HSE06-D3(BJ)//r2SCAN+rVV10 run on α-cristobalite SiO2(101) with 4.9 single silanols per nm², reaction O-Mn(EtCp)* + H2 → O-MnH* + EtCpH (co-reactant's ligand exchange; following O-H* + Mn(EtCp)2 → O-Mn(EtCp)* + EtCpH; the grafted Mn is bonded to one O and one OH of the surface), 1.63 nm² cell (remark: r2SCAN+rVV10 missed its lab check on barriers) finished: activation barrier (from the adsorbed state) = 1.05 eV, transition-state energy (relative to the separated reactants) = 0.99 eV, reverse barrier (from the adsorbed products) = 0.63 eV, overall barrier (largest rise from any state to a later one, desorption included) = 1.30 eV